Q: What does DFT-LDA give for the PdNiGaAs(010) surface [Pmn2$_{1}$] (film 5.6 angstroms in thickness)?
A: The work function Φ is 5.16 eV.

Task: estimate the SevenNet-l3i5 (machine-learned potential) result for TiMoP2 [Imm2].
Answer: Hill shear modulus 71.68 GPa, Young's modulus (Voigt–Reuss–Hill average) 187.8 GPa, Hill-averaged Poisson ratio 0.310, isotropic aggregate V$_{P}$ 6.735 km s⁻¹, transverse wave speed c$_{T}$ in a polycrystalline solid 3.532 km s⁻¹ and Debye characteristic temperature from elastic data 478.3 K

Task: estimate the GGA-PBE result for the Si$_\text{P}$ defect in cristobalite-type BPO$_{4}$ [I$\bar{4}$] (sublattice concentration 1/5).
Answer: lattice parameter a 4.474 Å, c 6.800 Å, mean dopant–neighbour distance over the 4 closest atoms 1.626 Å and volume change per atom 2.930 %

Task: estimate the GGA-PBEsol result for the InAl$_{2}$P$_{3}$(100) surface [Imm2] (film 5.9 angstroms in thickness).
Answer: specific surface energy 0.93 J m⁻²

Q: What does DFT-LDA give for the V$_\text{Ge}^{×}$ defect (site 3 of 4) in ordered Ge$_{0.7}$Si$_{0.3}$ [Cm] (supercell size: 30 atoms, chemical potential limit: Ge-rich) (remark: doubtful: it includes the strain energy of another functional's geometry)?
A: The energy of formation is 2.87 eV.

Task: estimate the PBE+D3(BJ) result for the As$_\text{Se}$ defect (next to 3 Ta) in TaSnSe$_{4}$ [P$\bar{3}$m1] (x_As = 6.25%).
Answer: lattice parameter a 3.649 Å, c 12.06 Å, mean dopant–neighbour distance over the 3 closest atoms 2.587 Å and volume change per atom -0.567 %

Q: What does revPBE give for the Bi$_\text{Sn}$ defect (4-fold site) in spinel Sn$_{3}$N$_{4}$ (sublattice concentration 1/12) (remark: doubtful)?
A: The net spin magnetic moment per cell is 0.161 Bohr magnetons and the maximum site-projected spin moment is 0.016 Bohr magnetons.

Task: estimate the PET-OMat-S (machine-learned potential) result for SrCa2AsBr3 [P4/mmm, #123].
Answer: bulk modulus B$_{0}$ 32 GPa

Q: What does HSE give for the P$_\text{S}$ defect (3-fold site) in a sheet of Bi$_{2}$S$_{3}$ (x_P = 4.76%)?
A: The valence band maximum below the vacuum level is 6.72 eV.

Task: estimate the GGA-PBE result for the VNbN$_{2}$(11$\bar{2}$0) surface [P3m1] (film 9.3 angstroms in thickness).
Answer: specific surface energy 1.39 J m⁻²

Task: estimate the r²SCAN+rVV10 result for the SnGeSeTe(11$\bar{2}$0) surface [R3m] (film 6.3 angstroms in thickness).
Answer: calculated bandgap energy 0.43 eV

Task: estimate the rSCAN result for the A-type Lu$_{2}$O$_{3}$(0001) surface (film 17.2 angstroms in thickness).
Answer: electron affinity (EA) 2.45 eV
When Lu2O3 (Ia-3) is measured, the electron affinity is 2 eV.

Q: What does GGA-PBEsol give for the Rb$_{2}$KScH$_{6}$(110) surface [Fm$\bar{3}$m] (film 9.7 angstroms in thickness)?
A: The calculated bandgap energy is 2.56 eV.

Q: What does GGA-PBEsol give for an ultrathin sheet of SiGe$_{3}$H (Br substituted for the outermost H atoms)?
A: The electron affinity (EA) is 5.15 eV.

Task: estimate the GGA-PBEsol result for LiS [P63/mmc].
Answer: mass per unit volume 2.048 g/cm3, average nearest-neighbor distance 2.355 Å, lattice parameter a 3.938 Å, c 9.420 Å and average distance from S to the nearest atom 2.148 Å

Q: What does PET-OMAD-S (machine-learned potential) give for a neutral Zn vacancy (12-fold site) in SrZn13 [Fm-3c] (28-atom cell, Zn-rich)?
A: The energy of formation is 0.17 eV.